Calculated properties

crystal  space group  system  functional  remark  bulk modulus [GPa]  experimental value
HfPtSi2  Pmmm  -  PET-MAD-S 1.6 (machine-learned potential)  doubtful  166  -
TiO2  P4_2/mnm  at the lattice parameters of SnO2  PBEsol  doubtful  97  unstrained TiO2 (rutile, P42/mnm): bulk modulus = 215.5 GPa (adiabatic, ultrasonic)
ordered In0.5Ga0.5Se  P6_3mc  -  r2SCAN+rVV10  -  29  -
PbSi5C3Ge3  Pm  -  PET-OMat-S (machine-learned potential)  -  72  -
CdGa2O4  R3m  -  GFN1-xTB (tight binding)  doubtful: the cell is unstable against strain in DFT  52  -
ordered Sn0.2Si0.8C  P3m1  -  GFN1-xTB (tight binding)  -  199  -
PbSnI4  R-3m  -  LDA  -  20  -
ScSb  Fm-3m  on the lattice of ScBi  PET-OMat-S (machine-learned potential)  -  50  unstrained ScSb (Fm-3m): bulk modulus = 58 GPa
ordered Sc0.25In0.75N  Pm-3m  -  PBE  -  168  -
GaAlNSb  Pmm2  -  PET-OMAD-S (machine-learned potential)  -  76  -
ordered Ti0.5Hf0.5Si2  F222  -  MACE-MPA-0 (machine-learned potential)  -  154  -
ScInO3  R32  -  SevenNet-l3i5 (machine-learned potential)  -  163  -
Na4SrSe2I2  P4/mmm  -  PBEsol  -  18  -
tetragonal BaO2  I4/mmm  -  PBE  -  67  bulk modulus = 105 GPa
PdSe2  Pa-3  -  PET-OMat-S (machine-learned potential)  -  77  -
Sr2PH  P3m1  -  PET-OMat-S (machine-learned potential)  -  25  -